First-principles data

According to DFT (r2SCAN), Sc3Co4Pd2In3 (space group #139) has a net magnetic moment μ of 0.00 μ_B/atom.